Relaxed structures from a DFT study of the aqueous cleavage of the Sn-O bond of Sn(OH)3-OZn(OH)(H2O)2 (a cluster model of an oxide of In, Ga, Zn or Sn, such as IGZO or ITO) by H2O2 (keeping its O-O bond); 3 further explicit waters

They can include metastable forms and fragments. Learned potentials proposed many of the starting structures.

The products' complex (16 H, 12 O, 1 Sn and 1 Zn atoms, singlet), relaxed in B3LYP-D4 in a continuum of water:
30
pbc="F F F"
O 3.648 0.049 1.396
Zn 1.507 0.05 1.612
O -0.512 0.023 2.081
O 1.908 0.029 3.642
O 1.443 1.738 0.485
Sn -1.553 0.268 -1.854
O 0.398 0.992 -1.693
O -3.34 -0.806 -1.631
O -1.275 -0.357 -3.798
O -0.641 -1.56 -1.117
O -1.626 -2.451 -0.513
O 1.314 -1.619 0.494
O -2.364 1.979 -2.651
O -1.86 0.922 0.11
H 3.936 0.216 0.484
H -1.074 0.375 1.295
H -0.746 0.569 2.846
H 0.885 2.428 0.877
H 1.251 -0.418 4.201
H 2.774 -0.312 3.92
H -3.656 -1.099 -2.499
H -0.838 -1.222 -3.798
H 0.631 1.539 -2.457
H -2.472 -2.054 -0.869
H 0.999 1.493 -0.419
H 0.519 -1.585 -0.166
H 4.092 -0.774 1.659
H -2.648 2.568 -1.936
H -2.802 0.849 0.328
H 2.1 -1.831 -0.031

The reactants' complex (16 H, 12 O, 1 Sn and 1 Zn atoms, singlet), relaxed in B3LYP-D4 in a continuum of water:
30
pbc="F F F"
O -0.174 -0.568 3.846
Zn -0.163 -0.126 1.834
O 1.653 0.935 2.088
O -1.176 1.577 1.263
O 0.666 -1.023 0.268
Sn 1.035 -0.051 -1.588
O 1.184 0.999 -3.353
O -0.699 1.127 -1.217
O 2.682 -1.236 -1.944
O -2.91 -0.292 -1.453
O -2.379 -1.566 -1.019
O -1.892 -1.329 1.608
O 2.182 1.263 -0.437
O -0.176 -1.572 -2.357
H -0.563 -1.423 4.096
H -0.712 1.892 -1.812
H 1.92 1.148 1.13
H -1.022 1.541 0.255
H -0.74 2.386 1.573
H 2.003 0.753 -3.809
H 1.561 1.787 2.541
H 3.474 -0.802 -1.592
H 0.69 -0.525 4.288
H -2.109 0.315 -1.365
H -2.103 -1.429 0.636
H -2.694 -0.973 2.021
H 2.047 2.177 -0.73
H 0.274 -1.894 0.107
H -1.522 -1.652 -1.575
H -0.338 -1.438 -3.303
